First-principles data

Q: What does r²SCAN give for Ba₃GaSb₂O₉ in #164?
A: The states at Fermi level with spin-orbit coupling is 0.05 per eV per atom.

Task: estimate the r²SCAN result for Zr3CSb in Cmcm.
Answer: mean interband ε2 from 800 to 2500 nm 28

Q: What does r²SCAN give for La₄NiCu₃ in #6?
A: The electrons per atom (filled shells, La 5d) is 2.4, the band centre from the Fermi level (filled shells, La 5d) is -1.69 eV, the electrons per atom (filled shells, La 4f) is 0.2, the band centre from the Fermi level (filled shells, La 4f) is -1.52 eV, the electrons per atom (filled shells, Ni 3d) is 8.9 and the band centre from the Fermi level (filled shells, Ni 3d) is -1.68 eV.

Task: estimate the r2SCAN+rVV10 result for BaSr2Eu2Cl10 in I4/mmm.
Answer: energy of formation -2.9 eV/atom